At the Meep, on r2SCAN level, RbRhPb4 [I4/mcm] shows a WGP extinction ratio at 365 nm of 30.4 dB and a 365 nm transmittance as a wire-grid polarizer of 66 %. At the Meep, on r2SCAN level, monoclinic FeGe shows a WGP extinction ratio at 365 nm of 26.2 dB and a 365 nm transmittance as a wire-grid polarizer of 65 %.